monoclinic potassium holmium tungstate by r2SCAN => one-dimensional r.m.s. amplitude of vibration of potassium atoms at 0 K 0.060 Å, one-dimensional r.m.s. amplitude of vibration of holmium atoms at 0 K 0.031 Å, one-dimensional r.m.s. amplitude of vibration of tungsten atoms at 0 K 0.027 Å, one-dimensional r.m.s. amplitude of vibration of oxygen atoms at 0 K 0.057 Å
shandite-type Co3Sn2S2 by r2SCAN => one-dimensional r.m.s. amplitude of vibration of cobalt atoms at 0 K 0.042 Å, one-dimensional r.m.s. amplitude of vibration of tin atoms at 0 K 0.037 Å, one-dimensional r.m.s. amplitude of vibration of sulfur atoms at 0 K 0.044 Å
BiAl2S4 (P4/nnc, #126) by r2SCAN => one-dimensional r.m.s. amplitude of vibration of bismuth atoms at 0 K 0.037 Å, one-dimensional r.m.s. amplitude of vibration of aluminum atoms at 0 K 0.054 Å, one-dimensional r.m.s. amplitude of vibration of sulfur atoms at 0 K 0.054 Å
gallium(II) telluride (R3m, #160) by r2SCAN+rVV10 => one-dimensional r.m.s. amplitude of vibration of gallium atoms at 0 K 0.046 Å, one-dimensional r.m.s. amplitude of vibration of tellurium atoms at 0 K 0.041 Å
LaGeSbO6 (P312, #149) by r2SCAN => one-dimensional r.m.s. amplitude of vibration of lanthanum atoms at 0 K 0.035 Å, one-dimensional r.m.s. amplitude of vibration of germanium atoms at 0 K 0.034 Å, one-dimensional r.m.s. amplitude of vibration of antimony atoms at 0 K 0.030 Å, one-dimensional r.m.s. amplitude of vibration of oxygen atoms at 0 K 0.055 Å
CrTeS4 (P2/m, #10) by r2SCAN+rVV10 => one-dimensional r.m.s. amplitude of vibration of chromium atoms at 0 K 0.042 Å, one-dimensional r.m.s. amplitude of vibration of tellurium atoms at 0 K 0.037 Å, one-dimensional r.m.s. amplitude of vibration of sulfur atoms at 0 K 0.051 Å
normal spinel Mg2TiO4 (Fd-3m) by r2SCAN => one-dimensional r.m.s. amplitude of vibration of magnesium atoms at 0 K 0.048 Å, one-dimensional r.m.s. amplitude of vibration of titanium atoms at 0 K 0.036 Å, one-dimensional r.m.s. amplitude of vibration of oxygen atoms at 0 K 0.053 Å
ordered LiNbSe0.5S1.5 (P3m1, #156) by r2SCAN => one-dimensional r.m.s. amplitude of vibration of lithium atoms at 0 K 0.095 Å, one-dimensional r.m.s. amplitude of vibration of niobium atoms at 0 K 0.033 Å, one-dimensional r.m.s. amplitude of vibration of selenium atoms at 0 K 0.037 Å, one-dimensional r.m.s. amplitude of vibration of sulfur atoms at 0 K 0.045 Å
Zn2TeO5 (C2/c, #15) by r2SCAN => one-dimensional r.m.s. amplitude of vibration of zinc atoms at 0 K 0.044 Å, one-dimensional r.m.s. amplitude of vibration of tellurium atoms at 0 K 0.029 Å, one-dimensional r.m.s. amplitude of vibration of oxygen atoms at 0 K 0.056 Å
Sr2ZnO3 (Pnma, #62) by r2SCAN => one-dimensional r.m.s. amplitude of vibration of strontium atoms at 0 K 0.039 Å, one-dimensional r.m.s. amplitude of vibration of zinc atoms at 0 K 0.041 Å, one-dimensional r.m.s. amplitude of vibration of oxygen atoms at 0 K 0.059 Å
Zn(NO3)2·2H2O (P2_1/c, #14) by r2SCAN+rVV10 => one-dimensional r.m.s. amplitude of vibration of zinc atoms at 0 K 0.048 Å, one-dimensional r.m.s. amplitude of vibration of nitrogen atoms at 0 K 0.056 Å, one-dimensional r.m.s. amplitude of vibration of hydrogen atoms at 0 K 0.150 Å, one-dimensional r.m.s. amplitude of vibration of oxygen atoms at 0 K 0.069 Å
ordered SrSe0.5S0.5 (R-3m, #166) by r2SCAN+rVV10 => one-dimensional r.m.s. amplitude of vibration of strontium atoms at 0 K 0.042 Å, one-dimensional r.m.s. amplitude of vibration of selenium atoms at 0 K 0.043 Å, one-dimensional r.m.s. amplitude of vibration of sulfur atoms at 0 K 0.054 Å
Ti2Si (I4/mcm, #140) by r2SCAN => one-dimensional r.m.s. amplitude of vibration of titanium atoms at 0 K 0.041 Å, one-dimensional r.m.s. amplitude of vibration of silicon atoms at 0 K 0.044 Å
K3BaCu7S6 (C2/m) by r2SCAN => one-dimensional r.m.s. amplitude of vibration of potassium atoms at 0 K 0.062 Å, one-dimensional r.m.s. amplitude of vibration of barium atoms at 0 K 0.043 Å, one-dimensional r.m.s. amplitude of vibration of copper atoms at 0 K 0.052 Å, one-dimensional r.m.s. amplitude of vibration of sulfur atoms at 0 K 0.054 Å
AgMgNiF6 (C2/c, #15) by r2SCAN+U => one-dimensional r.m.s. amplitude of vibration of silver atoms at 0 K 0.038 Å, one-dimensional r.m.s. amplitude of vibration of magnesium atoms at 0 K 0.052 Å, one-dimensional r.m.s. amplitude of vibration of nickel atoms at 0 K 0.042 Å, one-dimensional r.m.s. amplitude of vibration of fluorine atoms at 0 K 0.063 Å
K2PdAs2 (Cmcm, #63) by r2SCAN+rVV10 => one-dimensional r.m.s. amplitude of vibration of potassium atoms at 0 K 0.067 Å, one-dimensional r.m.s. amplitude of vibration of palladium atoms at 0 K 0.045 Å, one-dimensional r.m.s. amplitude of vibration of arsenic atoms at 0 K 0.049 Å